r²SCAN run on cubic NbRhSb in F-43m finished: centre of the filled Rh d states = -4.21 eV
r²SCAN, at 0 K, by one route run on AlO(OH) in Pmn21 finished: spontaneous polarisation = 22.9 μC/cm²
r²SCAN run on orthorhombic Li₅Mn₂BiN₂ in Cmcm finished: volume = 15.4 Å³/atom
r²SCAN+rVV10 run on KAsF4 in C2 finished: formation energy = -2.59 eV/atom
HSE run on rhombohedral Li₄LuO₂F₃ in R3m finished: volume = 11.3 Å³/atom
r²SCAN run on orthorhombic Mg₅Rh₃Sb in Fmm2 finished: volume = 17.6 Å³/atom
r²SCAN+rVV10 run on RbCrCl3 in C2/c finished: volume = 25.7 Å³/atom
r²SCAN+U run on trigonal KVWBr₆ in P312 (remark: the magnetic order is undecided) finished: net magnetic moment = 0.67 μB/atom